DFT results

r2SCAN+D3(BJ) run on AlIn3Te8 in C2/m, on the lattice of AlIn3Se8 finished: DOS near EF (about ±0.4 eV) = 0.478 states/eV per atom
LDA run on rhombohedral Ag₆SrF₈ in R-3, ε = +3% along [1-100], all other strain components zero finished: computed direct band gap = 0.742 eV
PBEsol run on Ga4InAl2N7 in R3m finished: ΔEf = -0.40 eV per atom
GFN1-xTB (tight binding) run on W8Hg in I4/mmm finished: minimum optical phonon frequency ω_min at the Γ point (imaginary modes negative) = 52.94 1/cm
r2SCAN+rVV10 run on rhombohedral ZnPSe₃ in R-3 finished: ΔEf = -0.38 eV per atom
PBEsol run on tetragonal Ga₂At₃ in I4₁/amd, +1.5% biaxial strain parallel to (110) finished: volume = 35.3 Å³ per atom
PBEsol run on KMg2Cd2Bi3 in R-3m (remark: without LO-TO splitting) finished: highest Γ-point phonon frequency = 261 1/cm
HSEsol+SOC run on orthorhombic Li₄Cs₂AsSb in Pmm2 finished: ΘD (elastic) = 193.9 K
LDA run on monoclinic BiTeBr in P2₁/m finished: volume = 34.0 Å³ per atom
rVV10 run on rhombohedral AlCl₃ in R-3, 3 GPa (remark: without LO-TO splitting) finished: highest Γ-point phonon frequency = 433 1/cm
r²SCAN run on orthorhombic CsHO in Cmc2₁, -3% biaxial strain parallel to (001) finished: E(ε) − E(0) = 3.584 meV per atom, average in-plane normal stress (+ tensile, − compressive) = -1.065 GPa
PBEsol run on tetragonal CuZr₂H₂ in I4/mmm finished: ΔEf = -0.42 eV per atom
PET-OMAD-S (machine-learned potential) run on rhombohedral SnAlMo₃Nb₃ in R3 finished: ΔEf = -0.17 eV per atom
PBEsol run on hexagonal PbSnPt₂ in P-6m2 finished: DOS near EF (about ±0.4 eV) = 0.423 states/eV per atom, Γ-point frequency of the computational cell's topmost phonon branch = 181.4 1/cm, alloy formation enthalpy from the P63/mmc parent compounds PtSn and PtPb = 13.44 meV per atom
HSE06 run on LaYCo in Immm finished: volume = 26.2 Å³ per atom
DD-r2SCANH run on monoclinic BaSO₃ in P2₁/m finished: computed VBM–CBM gap = 7.48 eV